DFT results

## TcTl$_3$Br$_7$ (Cm)
r2SCAN+rVV10 results
electron density of states mass: 7.0 m_e
effective density of conduction states at 300 K: 4.6e+20 per cm³
distance to the next conduction band of its spin: 0.00 eV
hole mass: 3.0 m_e
hole density of states mass: 4.5 m_e
effective density of valence states at 300 K: 2.4e+20 per cm³

## C2H6AlCl3Te (Pbcm, No. 57)
r2SCAN+rVV10 results
electron density of states mass: 1.6 m_e
effective density of conduction states at 300 K: 5.2e+19 per cm³
distance to the next conduction band: 0.00 eV
hole mass: 2.8 m_e
hole density of states mass: 5.5 m_e
effective density of valence states at 300 K: 3.3e+20 per cm³

## Ba3MgTa2O9 (P-3m1)
r²SCAN results
electron density of states mass: 0.88 m_e
effective density of conduction states at 300 K: 2.1e+19 per cm³
distance to the next conduction band: 0.10 eV
hole mass: 2.1 m_e
hole density of states mass: 6.9 m_e
effective density of valence states at 300 K: 4.6e+20 per cm³

## TiHgRb$_2$S$_4$ (Fddd)
r2SCAN+rVV10 results
electron density of states mass: 6.2 m_e
effective density of conduction states at 300 K: 3.9e+20 per cm³
distance to the next conduction band: 0.00 eV
hole mass: 1.2 m_e
hole density of states mass: 2.3 m_e
effective density of valence states at 300 K: 8.6e+19 per cm³

## LaSrKCl$_6$ (P$\bar{3}$1c)
r2SCAN+rVV10 results
electron density of states mass: 41 m_e
effective density of conduction states at 300 K: 6.6e+21 per cm³
distance to the next conduction band: 0.00 eV
hole mass: 5.3 m_e
hole density of states mass: 10 m_e
effective density of valence states at 300 K: 8.1e+20 per cm³

## RbTi2Cl7 (P21/m)
r2SCAN+U+rVV10 results
electron density of states mass: 12 m_e
effective density of conduction states at 300 K: 1e+21 per cm³
distance to the next conduction band of its spin: 0.13 eV
hole density of states mass: 25 m_e
effective density of valence states at 300 K: 3.2e+21 per cm³
distance to the next valence band of its spin: 0.01 eV

## ordered Rb$_{1.5}$Na$_{0.5}$AuAs (Pm)
r2SCAN+rVV10 results
electron density of states mass: 0.41 m_e
effective density of conduction states at 300 K: 6.6e+18 per cm³
distance to the next conduction band: 0.55 eV
hole mass: 2.7 m_e
hole density of states mass: 4.2 m_e
effective density of valence states at 300 K: 2.1e+20 per cm³

## BCl$_3$ (P6$_3$/m)
r2SCAN+rVV10 results
electron density of states mass: 3.0 m_e
effective density of conduction states at 300 K: 1.3e+20 per cm³
distance to the next conduction band: 0.22 eV
hole mass: 3.8 m_e
hole density of states mass: 15 m_e
effective density of valence states at 300 K: 1.4e+21 per cm³